Simulation summary

crystal	symmetry	functional	remark	result
vertical WSSe/ZnPS3 heterostructure of monolayers	-	r²SCAN+rVV10 with HSE06 band edges	-	CBO (top layer relative to the bottom layer) 0.0395 eV
orthorhombic Pb2OClF (111) on top of orthorhombic K2PtS2 (011)	-	r²SCAN+rVV10 with HSE06 band edges	-	VBO (film relative to the substrate) -1.65 eV; CBO (film relative to the substrate) -0.718 eV
vertical InOCl/Cu2WS4 heterostructure of monolayers	-	r²SCAN+rVV10 with HSE06 band edges	-	CBO (top layer relative to the bottom layer) -0.582 eV
Zn0.75Cd0.25S0.8125Te0.1875–Zn0.0625Cd0.375Mg0.5625S0.4375Se0.5625 heterointerface on a (001) GaAs substrate	-	HSE06 + spin-orbit coupling	-	CBO (second layer relative to the first layer) 0.0200 eV; VBO (first layer relative to the second layer) 0.494 eV; calculated band gap of the first layer 2.12 eV; calculated band gap of the second layer 2.63 eV
film of tetragonal TiAl (110) on rhombohedral InSe (0001)	-	r²SCAN+rVV10	-	smallest cross-interface atomic separation 2.53 Å; interfacial dipole -0.883 eV
CuAu(101) on SrF2(111) (fluorite structure)	-	r²SCAN+rVV10	-	interlayer distance at the interface 2.42 Å
Sb (0001)/β-gallia-structured Al2O3 (100) interface	-	r²SCAN+rVV10	-	interlayer distance at the interface 3.48 Å
film of tetragonal Rb2HgO2 (001) on cubic BaSnO3 (100), coincidence cell 2	-	r²SCAN+rVV10	-	work of separation (WoS) 0.490 J/m²; smallest cross-interface atomic separation 2.07 Å; interfacial dipole -2.08 eV
film of hexagonal C (0001) on cubic InSb (110)	-	r²SCAN+rVV10	-	smallest cross-interface atomic separation 3.61 Å; interfacial dipole -0.250 eV
film of cubic Ag (111) on monoclinic Lu2WO6 (100)	-	r²SCAN+rVV10	-	smallest cross-interface atomic separation 2.36 Å; interfacial dipole 0.462 eV
cubic K2PtCl6 (100) on top of monoclinic ZnWO4 (010)	-	r²SCAN+rVV10 with HSE06 band edges	-	VBO (film relative to the substrate) 0.735 eV; CBO (film relative to the substrate) -0.689 eV
film of tetragonal Pt3Ge (101) on hexagonal Zr3Al3C5 (0001)	-	r²SCAN+rVV10	-	work of separation (WoS) 3.75 J/m²; smallest cross-interface atomic separation 2.34 Å; contact potential 2.39 eV
orthorhombic YCuS2 (100) on top of TiO2 (110) (P42/mnm)	-	r²SCAN+rVV10 with HSE06 band edges	-	VBO (film relative to the substrate) 2.14 eV; CBO (film relative to the substrate) 1.42 eV
GaN–Al0.5625Ga0.4375N heterointerface on a (10−10) Al0.5625Ga0.4375N substrate	-	HSE06 + spin-orbit coupling	this method failed a lab check: barrier for holes	VBO (first layer relative to the second layer) 0.505 eV
orthorhombic Ti2Ge3Si	Pmma	r²SCAN+rVV10	-	adhesion energy per unit area on MgO(001) at the r²SCAN+rVV10 level 0.51 J/m²
Fm-3m PbS(100) on P4/nmm LaCuOSe(100)	-	r²SCAN+rVV10	-	work of separation (WoS) 0.706 J/m²; smallest cross-interface atomic separation 2.77 Å; interfacial dipole 0.545 eV
film of hexagonal TaS2 (0001) on rhombohedral NaHF2 (01-12)	-	r²SCAN+rVV10	this method failed a lab check: work of separation	work of separation (WoS) 0.201 J/m²
P-6m2 TaN(11-20) on F-43m BN(110)	-	r²SCAN+rVV10	this method failed a lab check: work of separation	work of separation (WoS) 2.15 J/m²
trigonal AgScSe2 (0001) on top of cubic GaAs (111)B	-	r²SCAN+rVV10 with HSE06 band edges	-	VBO (film relative to the substrate) -1.36 eV; CBO (film relative to the substrate) -1.31 eV
rhombohedral RbTmO2 (10-14) on top of monoclinic InNbO4 (110)	-	r²SCAN+rVV10 with HSE06 band edges	4f levels left out	VBO (film relative to the substrate) 1.24 eV; CBO (film relative to the substrate) 1.49 eV
film of orthorhombic Pd3S (001) on hexagonal WC (10-10)	-	r²SCAN+rVV10	-	work of separation (WoS) 2.87 J/m²; smallest cross-interface atomic separation 2.09 Å; contact potential -0.483 eV
Ta on InGaAs2 (110)	-	r²SCAN with HSE06 band edges	this method failed a lab check: a barrier's change between two contacts on one III–V crystal; this method failed a lab check: a barrier's change between two nitrides or other such compounds on Si or Ge	ΦBn 0.0992 eV; ΦBp 0.420 eV
film of hexagonal WC (10-10) on cubic TaN (100), coincidence cell 2	-	r²SCAN+rVV10	-	work of separation (WoS) 4.26 J/m²; smallest cross-interface atomic separation 2.02 Å; contact potential 2.29 eV
film of hexagonal Cr2AlC (10-10) on rhombohedral NaScO2 (0001)	-	r²SCAN+rVV10	this method failed a lab check: work of separation	work of separation (WoS) 0.597 J/m²